{"compound": "Nowotny–Juza LiZnAs", "system": "neutral arsenic vacancy (V_As), supercell of 48 atoms", "method": "DFT-r2SCAN", "mean outward shift of the defect site's first shell of neighbours [Å]": -0.133, "largest shift of a host atom [Å]": 0.369}
{"compound": "Sn3Ge13", "space_group": "Cm, no. 8", "system": "neutral tin vacancy (V_Sn) (site 2 of 3), supercell of 32 atoms", "method": "DFT-r2SCAN", "mean outward shift of the defect site's first shell of neighbours [Å]": -0.537, "largest shift of a host atom [Å]": 1.390}
{"compound": "CoNi2", "space_group": "Immm, no. 71", "system": "neutral antisite nickel on the cobalt sublattice (Ni_Co), supercell of 27 atoms", "method": "DFT-r2SCAN", "mean outward shift of the defect site's first shell of neighbours [Å]": 0.008, "largest shift of a host atom [Å]": 0.017}
{"compound": "MnTiF6", "space_group": "R-3, no. 148", "system": "neutral titanium vacancy (V_Ti), supercell of 32 atoms", "method": "DFT-r2SCAN", "mean outward shift of the defect site's first shell of neighbours [Å]": 0.375, "largest shift of a host atom [Å]": 0.383}
{"compound": "Lu2TiO5", "space_group": "C2/c, no. 15", "system": "neutral oxygen vacancy (V_O) (site 2 of 3), supercell of 32 atoms", "method": "DFT-r2SCAN", "mean outward shift of the defect site's first shell of neighbours [Å]": 0.005, "largest shift of a host atom [Å]": 0.149}
{"compound": "quadruple perovskite LuFe4Cu3O12", "system": "neutral iron vacancy (V_Fe), supercell of 40 atoms", "method": "DFT-r2SCAN", "mean outward shift of the defect site's first shell of neighbours [Å]": 0.147, "largest shift of a host atom [Å]": 0.497}
{"compound": "Sn4Ge2STe5", "space_group": "P3m1", "system": "neutral Ge-on-Te antisite (site 1 of 5), 36-atom cell", "method": "DFT-r2SCAN", "remark": "doubtful: the cells may differ in a second way, such as a distortion that only some of them made, so their differences needn't come from the stated change", "mean outward shift of the defect site's first shell of neighbours [Å]": -0.472, "largest shift of a host atom [Å]": 0.612}
{"compound": "GaAl3P2As2", "space_group": "P-4m2, no. 115", "system": "neutral antisite aluminum on the gallium sublattice (Al_Ga), supercell of 32 atoms", "method": "DFT-PBEsol", "mean outward shift of the defect site's first shell of neighbours [Å]": 0.004, "largest shift of a host atom [Å]": 0.004}
{"compound": "Zn4Se3Te", "space_group": "I-42m, no. 121", "system": "neutral antisite zinc on the tellurium sublattice (Zn_Te), supercell of 32 atoms", "method": "DFT-r2SCAN", "mean outward shift of the defect site's first shell of neighbours [Å]": -0.058, "largest shift of a host atom [Å]": 0.061}
{"compound": "PbSnRu2O6", "space_group": "R3, no. 146", "system": "neutral ruthenium vacancy (V_Ru) (site 1 of 2), supercell of 30 atoms", "method": "DFT-r2SCAN", "mean outward shift of the defect site's first shell of neighbours [Å]": 0.187}
{"compound": "Ca3Mg3In8", "space_group": "C2/m, no. 12", "system": "neutral antisite magnesium on the calcium sublattice (Mg_Ca) (17-fold site), supercell of 28 atoms", "method": "DFT-r2SCAN", "mean outward shift of the defect site's first shell of neighbours [Å]": -0.020, "largest shift of a host atom [Å]": 0.064}
{"compound": "ScZrNi2", "space_group": "Fm-3m, no. 225", "system": "neutral antisite scandium on the nickel sublattice (Sc_Ni), supercell of 32 atoms", "method": "DFT-r2SCAN", "mean outward shift of the defect site's first shell of neighbours [Å]": 0.131, "largest shift of a host atom [Å]": 0.159}